Simulation summary

Calculations on rhombohedral La₆UO₁₂ in No. 148 with r²SCAN yield an electronic permittivity of 4.29, an ionic permittivity of 13.3, a refractive index of 2.07, a birefringence of 0.059, a reflectance below the gap of 0.122 and an electronic polarisability of 39.5 Å³ per formula unit.
With r²SCAN, we obtain for monoclinic Sb₃O₄F in No. 14 a rms displacement at 298 K (Sb, a) of 0.115 Å, a rms displacement at 298 K (Sb, b) of 0.128 Å, a rms displacement at 298 K (Sb, c) of 0.131 Å, a rms displacement at 298 K (O, a) of 0.131 Å, a rms displacement at 298 K (O, b) of 0.143 Å and a rms displacement at 298 K (O, c) of 0.141 Å.
Calculations on orthorhombic Ba₃Al₂As₄ in No. 62 with r2SCAN+rVV10 yield a rms displacement at 298 K (As, a) of 0.102 Å, a rms displacement at 298 K (As, b) of 0.102 Å and a rms displacement at 298 K (As, c) of 0.098 Å.
Calculations on tetragonal Na₄Mg₃H₁₀ in No. 139 with r²SCAN yield a volume of 12 Å³/atom.